Calculated properties

Q: What does RPBE give for Pt grain-boundary diffusion in the (11-21)[1-100] symmetric tilt GB of HCP Ru (remark: the same calculation in r2SCAN missed its lab check)?
A: The energy change on segregation from the lowest-energy site in bulk Ru (negative if energetically favourable) is -0.14 eV.